Calculated properties

At the r2SCAN meta-GGA level, the (1 0 0) face of Hf2 Nb1 Sb1 (P4/mmm, No. 123) (terminated by half a layer of NbSb over 2 Hf) shows an outer atoms move out from slab middle (Nb) of -0.40 Å and an outer atoms move out from slab middle (Sb) of 0.02 Å.
At the r²SCAN+U level, the (0 1 0) face of iron(III) antimonate (Cmmm, No. 65) (terminated by O over FeSbO2) shows an outer atoms move out from slab middle (O) of 0.04 Å.
At the r2SCAN meta-GGA level, the (1 0 0) face of Co1 Hf1 Nb1 Si2 (C2/m, No. 12) (terminated by Hf over Si) shows an outer atoms move out from slab middle (Hf) of -0.14 Å.
According to r2SCAN meta-GGA, the (0001) face of barium magnesium carbonate (R-3m, No. 166) (terminated by half a layer of Ba over CO3) has an outer atoms move out from slab middle (Ba) of -0.54 Å.
At the r2SCAN meta-GGA level, the (0 0 1) face of In5 La1 Zn1 (P4/mmm, No. 123) (terminated by half a layer of Zn over 2 In) shows an outer atoms move out from slab middle (Zn) of -0.59 Å.
According to r2SCAN meta-GGA, the (001) surface of Na2Zn(OH)4 (P21/c) (ending in H (out of OH) over O, H, Na, O (out of OH) and Zn) has an outer atoms move out from slab middle (H) of 0.09 Å.
At the r2SCAN meta-GGA level, the (0 0 1) face of scheelite-type zirconium germanate (terminated by 2 O over ZrGe) shows an outer atoms move out from slab middle (O) of 0.01 Å.
According to r2SCAN meta-GGA, the (0 1 0) face of ε-vanadium oxyphosphate (Cc, No. 9) (terminated by half a layer of O over V) has an outer atoms move out from slab middle (O) of -0.03 Å.
According to r2SCAN meta-GGA, the (1 1 1) face of Ba2 Nb6 O21 Te2 (C2/m, No. 12) (terminated by O over O, Te, O, Ba and O) has an outer atoms move out from slab middle (O) of -0.21 Å.
At the r²SCAN+rVV10 level, the (1 1 0) face of indium(III) antimonide (terminated by InSb over InSb) shows an outer atoms move out from slab middle (In) of -0.56 Å and an outer atoms move out from slab middle (Sb) of 0.30 Å.
According to r²SCAN+rVV10, the (0 0 1) face of Mg1 Sb2 Sn1 (I-42d, No. 122) (terminated by half a layer of Sb over MgSn) has an outer atoms move out from slab middle (Sb) of 0.15 Å.
At the r2SCAN meta-GGA level, the (1 1 0) face of Cd1 F7 Rb1 Zr1 (Cmcm, No. 63) (terminated by half a layer of Rb over F) shows an outer atoms move out from slab middle (Rb) of -0.31 Å.
According to r2SCAN meta-GGA, the (1 1 0) face of Al7 Sr8 (P2_13, No. 198) (terminated by Sr over Sr (out of SrAl), Sr, Al (out of SrAl) and 2 Al) has an outer atoms move out from slab middle (Sr) of -0.18 Å.
According to r2SCAN meta-GGA, the (0 0 1) face of Gd1 P2 Ru2 (I4/mmm, No. 139) (terminated by half a layer of Gd over P) has an outer atoms move out from slab middle (Gd) of -0.24 Å.
According to r2SCAN meta-GGA, the (1 0 1) face of ordered Mg0.5Zn0.5O (I-42d, No. 122) (terminated by half a layer of O over Mg, O and Zn) has an outer atoms move out from slab middle (O) of -0.21 Å.
According to r2SCAN meta-GGA, the (1 0 0) face of Ca3 O1 Si1 (Pnma, No. 62) (terminated by Ca over CaSiO) (remark: The ionisation energy lies outside the usual range, so it may be wrong) has an outer atoms move out from slab middle (Ca) of -0.35 Å.